{"compound": "TiSi2", "space_group": "Fddd, #70", "system": "Sn_Si, chemical-potential range limited by precipitation of the pure elements or by vacancies forming spontaneously, without other compounds as competing phases", "method": "RPBE on r2SCAN geometries", "remark": "not checked against measurements", "solution energy (Ti-rich, Sn from bulk Sn) [eV]": 0.58, "solution energy (Si-rich, Sn from bulk Sn) [eV]": 1.35}
{"compound": "interstitial Cs in amorphous InGaZnO4", "system": "charge state q = +1, electron chemical potential at midgap, average over the cells' most stable sites", "method": "PBEsol on r2SCAN geometries", "remark": "not checked against measurements; a learned potential made the glass", "solution energy (against bulk Cs) [eV]": -1.43, "solution energy (against a free Cs atom) [eV]": -2.20}
{"compound": "isolated La atom dissolved in a-SiOₓ of composition x = 1.5", "system": "charge state q = +2, electron chemical potential at midgap, average over the cells' most stable sites", "method": "r²SCAN", "remark": "not checked against measurements; the glass is a bond-switching model; the glass settled further in some cells", "solution energy (against bulk La) [eV]": 0.89, "solution energy (against a free La atom) [eV]": -3.04}
{"compound": "interstitial Ge in amorphous Si3N4", "system": "charge state q = +1, electron chemical potential at midgap, average over the cells' most stable sites", "method": "r2SCAN+rVV10 on r2SCAN geometries", "remark": "not checked against measurements; a learned potential made the glass; the guest binds to a flaw of the glass in some cells; charge or spin leaves the guest in some cells", "solution energy (against bulk Ge) [eV]": 2.43, "solution energy (against a free Ge atom) [eV]": -1.63}